Simulation summary

DFT (r2SCAN) predicts that the Ti-P complex formed by replacing two Al atoms with one Ti and one P in cubic Al [Fm-3m, no. 225] (108-site cell, d_pair = 4.18 Å, site-to-site distance 3.99 Å, 4 host neighbors in common) has an excess relaxation volume of the pair over the two separated defects combined of -0.2 Å3, a max. displacement of a matrix atom of 0.03 Å, a Bader charge on Ti of 0.92 e, a nearest Ti–Al separation of 2.79 Å, a displacement of Ti from the ideal lattice site of 0.01 Å and a Bader charge on P of -1.92 e.